An O atom (bonded to 3 In and 1 Zn at 1.99 to 2.24 Å) in a-InGaZnO (In:Ga:Zn = 3:1:2) (undefected host, quenched structure no. 4) was studied in r2SCAN meta-GGA (remark: such values missed their lab check; a learned potential made the glass), where its C_Q (e²qQ/h) of ¹⁷O equals 2.67 MHz and its quadrupolar asymmetry equals 0.67. An O atom (bonded to 2 In and 2 Zn at 1.91 to 2.50 Å) in a-InGaZnO (In:Ga:Zn = 5:1:3) (undefected host, quenched structure no. 4) was studied in r2SCAN with semicore states (remark: such values missed their lab check; a learned potential made the glass), where its C_Q (e²qQ/h) of ¹⁷O equals -2.67 MHz. An O atom (bonded to 2 In, 1 Ga and 1 Zn at 1.88 to 2.33 Å) in a-InGaZnO (In:Ga:Zn = 2:2:1) (undefected host, quenched structure no. 3) was studied in r2SCAN with semicore states (remark: such values missed their lab check; a learned potential made the glass; the sign means little, as η is near 1), where its C_Q (e²qQ/h) of ¹⁷O equals 1.93 MHz. An O atom (bonded to 1 Ga and 2 Zn at 1.86 to 2.00 Å) in amorphous InGaZnO$_{4}$ (a-InGaZnO$_{4}$) (undefected host, quenched structure no. 1) was studied in r2SCAN meta-GGA (remark: such values missed their lab check; a learned potential made the glass), where its C_Q (e²qQ/h) of ¹⁷O equals 4.11 MHz and its quadrupolar asymmetry equals 0.39.